DFT results

Task: estimate the DFT-r2SCAN result for an O atom (bonded to 3 In; 3.79 Å from the defect) at an O vacancy holding one H (charge +1; as H on metal; the missing O was bonded to 2 In and 1 Ga; nearest metals Ga at 1.9 Å, In at 2.3 Å, In at 2.6 Å, Zn at 2.8 Å and In at 3.1 Å) in a-InGaZnO4 cooled at a rate of 270 × 10¹² K/s (remark: not checked against measurements; a learned potential made the glass; without the cell's charged background, about 0.2 eV higher per unit of positive charge; with the core hole its sign may differ).
Answer: O 1s XPS binding energy shift (initial-state approximation) referenced to the mean of all O sites in the defect-free film -0.24 eV and defect-induced initial-state shift in the O 1s binding energy of the same atom 0.23 eV